Simulation summary

Q: What does r2SCAN meta-GGA give for an O atom (bonded to 2 In and 2 Ga; 2.71 Å from the defect) at interstitial H (charge -1; as H on metal; nearest metals In at 1.8 Å, Ga at 2.1 Å, Ga at 2.6 Å, Ga at 2.8 Å and Ga at 2.8 Å) in amorphous InGaZnO4 generated with a cooling rate of 3 K/ps (remark: not checked against measurements; a learned potential made the glass; usually not the lowest form at this charge; includes a lasting rearrangement of the glass; without the cell's charged background, about 0.2 eV higher per unit of positive charge; with the core hole its sign may differ)?
A: The initial-state chemical shift of the O 1s binding energy from its mean in the defect-free film is 0.38 eV and the O 1s binding energy shift without final-state effects, relative to the same atom in the absence of the defect is -0.04 eV.

Task: estimate the transition-state theory on HSE06-D3(BJ)//r²SCAN+rVV10 result for the reaction MoOF4 → MoOF3* + F* (opening one of the surface's Si-O bonds) on a-SiO2 slab with 4.1 surface OH per nm² (in-plane cell area 1.45 nm², pressure of the gas 10 Pa) (remark: r2SCAN+rVV10 missed its lab check on sticking probabilities; one patch of a glass that a learned potential made; the slab has a lower form; with estimated vibrations).
Answer: lg(k/s⁻¹) for the reaction starting from the adsorbed state, 250 °C 5.1

Q: What does RPBE-D3//r²SCAN+rVV10 give for BCl3 on hydroxylated monoclinic HfO2(001) with 7.6 bridging OH per nm² (molecular adsorption, coverage 0.95 nm⁻²) (remark: not checked against measurements)?
A: The binding energy to the surface (negative if bound) is -1.50 eV.

Q: What does r²SCAN on HSE06 geometries give for a Zn interstitial (Zn_i) in diamond cubic elemental silicon (Fd-3m, No. 227) (charge +1, spin 1/2, about Td symmetry, nucleus: Zn with 10 Si at 2.47 to 2.77 Å, part of the defect and with the most spin) (remark: probably depends on the cell's size; the isotropic part lacks core polarization)?
A: The a_iso(⁶⁷Zn) is 691 MHz and the axial hyperfine parameter b(⁶⁷Zn) (where A∥ = a + 2b) is 0.00 MHz.